| crystal | space group | case | theory | remark | result |
|---|---|---|---|---|---|
| Ga₂SeS | No. 160 | sheet, 3 layers | r²SCAN+D3(BJ) | doubtful | ionisation energy 5.39 eV |
| TiS | - | (11-20) film, about 8 Å thick, with O for the outermost S | BLYP | - | workfunction 2.35 eV |
| Cd₄TeSe₃ | No. 215 | - | PBEsol | - | polycrystalline transverse sound velocity 1.606 km/s; Debye temperature (elastic) 174.0 K |
| LiBe₂PbGe(100) slab | No. 129 | 5.9 Å film | PBE | - | workfunction 3.97 eV |
| GeSi₉ | No. 160 | Al_Si (site 9 of 9), 1 in 36 | PBE | doubtful: it includes the strain energy of another functional's geometry | energy of substitution 0.89 eV |
| MnCoSi(100) slab | No. 62 | 5.6 Å film | LDA | doubtful: it includes the strain energy of another functional's geometry | E_surf 2.76 J/m² |
| Sn₂SiGeO₈ | No. 71 | - | PBEsol+D3(BJ) | - | heat of formation -2.05 eV per atom |
| MoP₂(010) slab | No. 36 | 11.1 Å film | PBE | - | electronic density of states near the Fermi level (within about 0.2 eV) 0.243 states/eV per atom |
| L10 AgAu | No. 123 | - | PBEsol | - | bulk resistivity × MFP, c direction 9.788 10⁻¹⁶ Ω m²; enthalpy of mixing ΔH_mix with respect to pure Fm3̄m gold and Fm3̄m silver -62.82 meV atom⁻¹ |
| Pb₃GeSe₄ | - | sheet | PBE | - | hole eff. mass (directional harmonic avg.) 0.246 m0; enthalpy of mixing from the two-dimensional end members GeSe and PbSe of the same structure type 15.80 meV atom⁻¹ |
| SnSi₄ | No. 8 | V_Sn⁰ (site 1 of 2), 30-atom cell, Si-rich | MACE-MPA-0 (machine-learned potential) | - | ΔEf 2.58 eV |
| Au₃CuSn₄(100) slab | No. 12 | 16.2 Å film | PET-OMAD-S (machine-learned potential) | - | E_surf 0.96 J/m² |
| TlBiTe₂(101̄0) slab | No. 166 | 6.6 Å film | HSE03 | doubtful: the step to a band edge, which was taken from another method's bands, may not hold here | calculated band gap Eg 0.29 eV |
| monoclinic GaAlO₃(001) slab | No. 12 | 22.2 Å film | PBE | - | ionisation energy 6.63 eV |
| InGaAl₂N₄ | No. 111 | V_In⁰, 32-atom cell, from the pure elements | r2SCAN | - | ΔEf 5.77 eV |
| SnGe₂Si₉ | No. 8 | - | PET-OMAD-S (machine-learned potential) | - | bulk modulus 78 GPa |
| Sn₂SeTe(112̄0) slab | No. 166 | 8.7 Å film | PBEsol | - | E_surf 0.32 J/m² |
| galena (PbS) | - | Cl_S, 1 in 16 | PBEsol | doubtful: it includes the strain energy of another functional's geometry | energy of substitution -0.27 eV |
| GeSi2C2Sn | P3m1 | - | MACE-MPA-0 (machine-learned potential) | - | mean atomic volume 15.8 Å³ per atom |
| PtPI | P3m1 | - | PBE+D3(BJ) | - | electronic density of states near the Fermi level (within about 0.2 eV) 0.420 states/eV per atom; Fermi velocity averaged over the Fermi surface 5.590 10⁵ m/s |
| GaAl₂N₃ | No. 36 | S_N (next to 2 Al and 2 Ga), 1 in 18 | PBEsol | - | energy of substitution 3.64 eV |
| MgV₂O₆ | No. 12 | - | LAK | - | calculated min. direct gap 3.040 eV |
| c-BN(110) slab | - | 5.1 Å film | rSCAN | doubtful: it includes the strain energy of another functional's geometry | E_surf 2.89 J/m² |
| anti-NiAs-type NbN(101̄0) slab | - | 10.3 Å film | revPBE | - | electronic density of states near the Fermi level (within about 0.2 eV) 0.484 states/eV per atom |
| K₂ZnS₂O₆ | No. 166 | - | PBE | - | me* 0.52 m0 |
| Ti₃Nb | No. 139 | - | PBEsol | - | electronic density of states near the Fermi level (within about 0.2 eV) 1.607 states/eV per atom |
| hexagonal diamond Sn | P63/mmc | (0001) surface, 18.9 Å film, hydrogen-capped | PBE+SOC | - | workfunction 4.39 eV |
| Sb₃GaSe₄Te₂ | No. 8 | sheet, 1 layer | LDA | doubtful | electron affinity χ 4.95 eV |
| Cd₄ZnS₃Se₂(100) slab | No. 44 | 6.2 Å film | LDA | - | ionisation energy 5.91 eV |
| YSc₂N₃ | No. 139 | - | PET-OMAD-S (machine-learned potential) | - | mean atomic volume 12.3 Å³ per atom |
| W₂SSe₃ | No. 12 | sheet, 2 layers | r²SCAN+D3(BJ) | doubtful | me* 0.51 m0 |
| wolframite-type MnMoO₄ | No. 13 | - | PBEsol | - | maximum site-projected spin moment 3.625 μ_B |